Calculated properties

Compound, Space group, Case, Functional, Remark, Result
reaction MoH2Cp2* + O* → MoH2(cyclo[CCHCHCHCH])(Cp)* + OH* on Mo(321) precovered with 10.8 O per nm², -, 1.67 nm² surface supercell, harmonic transition-state theory on optB88-vdW//rev-vdW-DF2, "the same calculation in rev-vdW-DF2 missed its lab check on clean surfaces' barriers; an adsorbate's ring lies on the surface, and has nearly left its metal; an adsorbed state may be short-lived; it may split as it lands; the barrier may be far too high, as the path may not begin at the reactant's lowest pose; may be too fast, as any rise to the separated fragments isn't counted", base-10 logarithm of the per-site forward rate constant in s⁻¹ at 200 °C and unit coverages -7.0; base-10 logarithm of the per-site forward rate constant in s⁻¹ at 300 °C and unit coverages -3.5; base-10 logarithm of the per-site forward rate constant in s⁻¹ at 400 °C and unit coverages -1.0
copper (Cu), "Fm-3m, #225", "(111) cleavage with In replacing Cu atoms at the fracture plane, 18.09 In atoms/nm² (1 per primitive in-plane cell), charge-neutral supercell, cleaved between atomic layers 2.06 Å apart", PBEsol on rescaled r2SCAN geometries, not checked against measurements, relaxed cleavage energy (sum over both faces) 1.383 J/m^2
Si30B8O72 glass (a borosilicate with cation ratio B:Si = 4:15), -, "reaction B-O + H2 → B-H + H-O of one molecule with one B-O bond, one low-TS site: 1.37 Å B–O bond, target B with 3 O nearest neighbours, departing O with 1 B and 1 Si nearest neighbours at an angle of 124° to the bond, pre-reaction complex", r2SCAN+rVV10, the glass is a bond-switching model, q_Bader(attacked B) 2.43 e; Bader charge on the leaving O atom -1.62 e; Bader charge on the attacking H atom of the molecule -0.02 e; QTAIM charge of the transferred H atom 0.02 e
Pt(MeCp)Me3 adsorbed on bare GaAs(110), -, "non-dissociative adsorption, θ = 0.74 nm⁻²", rev-vdW-DF2//r2SCAN+rVV10, "the same calculation in r2SCAN+rVV10 missed its lab check; partly dissociated, with a bond stretched by over 18%", adsorption energy (negative if bound) -0.80 eV
reaction Ti(N(CH3)2)3(Cp)* → Ti(N(CH3)2)2(Cp)* + N(CH3)2* on Si-terminated C54-TiSi2(111) precovered with 8.8 Si per nm², -, 1.82 nm² surface supercell, r2SCAN+rVV10//rev-vdW-DF2, the same calculation in rev-vdW-DF2 missed its lab check on clean surfaces' barriers; the surface itself rearranges; the search may have missed a lower arrangement of the layer, "reaction barrier measured from the adsorbed reactant 0.60 eV; transition-state energy referenced to the vapour-phase reactant -1.03 eV; transition-state destabilization relative to the clean surface, both energies referenced to the gas (positive = less stable) -0.47 eV"
amorphous ternary oxide containing indium and gallium in a mole ratio of 3 to 1, -, "O atom (neighbours Ga at 1.97 Å (which has 6 O), In at 2.10 Å (5 O), In at 2.19 Å (6 O), In at 2.29 Å (6 O)), quenched, defect-free, sample ID 7", r2SCAN ΔSCF, not checked against measurements; a learned potential made the glass, O 1s core-level binding energy shift relative to the O average in the defect-free film 0.21 eV
"Sb_3 on TiN(111):O, with O in all sites of the next N layer", -, "lowest-energy structure found, unreacted with the surface", DFT-PBEsol, the same calculation in r2SCAN+rVV10 missed its lab check; an idealized termination, cluster binding energy per atom vs. separated adatoms on the surface (positive = bound) 1.45 eV; energy cost of splitting off one atom as an isolated adatom 2.47 eV; binding energy per atom relative to free atoms (positive = bound) 2.48 eV
dissociation of adsorbed N2O into adsorbed NO and N on Rh(111) with 1.9 preadsorbed Cp ligands per nm², -, 1.57 nm² surface supercell, r2SCAN+rVV10//rev-vdW-DF2, not checked against measurements; the slab's lower magnetic state isn't used, "reaction energy relative to isolated adsorbed species, without coadsorbate interactions -1.97 eV"